Calculated properties

formula & symmetry & theory & cell volume per atom [Å3/atom] \\
\hline
SrMgSn2O6 & R-3 & r2SCAN+rVV10 & 12.9 \\
Ir8Pd3Hg4Ga3Al6 & Pmm2 & DFT (r2SCAN) & 15.2 \\
CaCo$_7$Er$_3$Si$_7$ & P4/nmm & DFT-PBEsol & 14.7 \\
O$_{14}$P$_8$W & R-3m & DFT (r2SCAN) & 13.3 \\